First-principles data

We ran r2SCAN+rVV10 on RbAgPo [P6_3/mmc] and found that its electron density-of-states effective mass is 0.042 m0, its 300 K effective density of conduction-band states N_C is 2.2e+17 per cm³, its ΔE to next CB is 0.62 eV, its hole effective mass is 0.33 m0, its hole DOS mass m_dh is 0.79 m0 and its hole effective density of states (Nv) at 300 K is 1.8e+19 per cm³.
We ran r2SCAN+rVV10 on Se [C2/c] and found that its electron density-of-states effective mass is 0.37 m0, its 300 K effective density of conduction-band states N_C is 5.6e+18 per cm³, its ΔE to next CB is 0.69 eV, its hole effective mass is 0.31 m0, its hole DOS mass m_dh is 0.97 m0 and its hole effective density of states (Nv) at 300 K is 2.4e+19 per cm³. Experimentally, Se (trigonal, P3121) has a hole mass of 1.4 m_e (density-of-states).
We ran r²SCAN on LiInSnO4 [Imma] and found that its electron density-of-states effective mass is 0.34 m0, its 300 K effective density of conduction-band states N_C is 5e+18 per cm³, its ΔE to next CB is 3.08 eV, its hole effective mass is 2.9 m0, its hole DOS mass m_dh is 12 m0 and its hole effective density of states (Nv) at 300 K is 9.9e+20 per cm³.
We ran r2SCAN+rVV10 on TaP4S6Cl5 [P-1] and found that its electron density-of-states effective mass is 6.3 m0, its 300 K effective density of conduction-band states N_C is 4e+20 per cm³, its ΔE to next CB is 0.01 eV, its hole effective mass is 8.0 m0, its hole DOS mass m_dh is 7.3 m0 and its hole effective density of states (Nv) at 300 K is 5e+20 per cm³.
We ran r²SCAN on AgTa3O8 [P2_1/c] and found that its electron density-of-states effective mass is 8.9 m0, its 300 K effective density of conduction-band states N_C is 6.7e+20 per cm³, its ΔE to next CB is 0.00 eV, its hole effective mass is 5.7 m0, its hole DOS mass m_dh is 7.0 m0 and its hole effective density of states (Nv) at 300 K is 4.7e+20 per cm³.
When C14H20Br3IN2 [C2/c] is calculated with r2SCAN+rVV10, the electron density-of-states effective mass is 17 m0, the 300 K effective density of conduction-band states N_C is 1.7e+21 per cm³, the ΔE to next CB is 0.00 eV, the hole effective mass is 28 m0, the hole DOS mass m_dh is 12 m0 and the hole effective density of states (Nv) at 300 K is 1.1e+21 per cm³.
We ran r2SCAN+rVV10 on Cs2Nd2PaSe6 [C2/m] and found that its electron density-of-states effective mass is 1.1 m0, its 300 K effective density of conduction-band states N_C is 2.7e+19 per cm³, its energy of the next same-spin conduction band above the lowest conduction band is 0.03 eV, its energy distance to the bottom of the conduction band of opposite spin is 0.08 eV, its hole DOS mass m_dh is 11 m0 and its hole effective density of states (Nv) at 300 K is 9.8e+20 per cm³.
We ran r2SCAN+U on Ca2UMoO6 [R3] and found that its electron density-of-states effective mass is 6.6 m0, its 300 K effective density of conduction-band states N_C is 4.2e+20 per cm³, its energy of the next same-spin conduction band above the lowest conduction band is 0.03 eV, its energy distance to the bottom of the conduction band of opposite spin is 0.21 eV, its hole effective mass is 3.7 m0 and its hole DOS mass m_dh is 7.6 m0.